Computed values

N on O's site with added F near the interface of amorphous HfO2 on amorphous In2O3, 2.3 Å into the amorphous In2O3 from interface 1 by HISS (remark: one site in one model; includes a wider rearrangement of the stack; its depth differs with its charge; an unsure charge correction; not checked against measurements) -> energy released on binding a free F atom, with the defect in charge state +6 both before and after 4.35 eV